DFT results

Task: estimate the r2SCAN+rVV10 result for the etch step (*O)3SiF + COF2(g) → (*O)2SiF2 + *OCOF (COF2 breaking the Si-O back bond) on a-SiO<sub>2</sub> surface at a coverage of 4.1 F nm⁻² (central Si with r(Si–F) = 1.56 Å and r(Si–O) = 1.61, 1.62, 1.64 Å before reaction, scissile bond 1.64 Å, A<sub>cell</sub> = 1.45 nm²) (remark: one patch of a glass that a learned potential made; one site of one small amorphous model; the surface is metastable, as it has a lower form; charges from the smooth valence density).
Answer: Bader charge of the reacting O atom at the transition state -1.40 e, Bader charge of the reacting Si atom at the transition state 3.28 e, Bader charge of the reacting C atom at the transition state 2.24 e and Bader charge of the reacting F atom at the transition state -0.67 e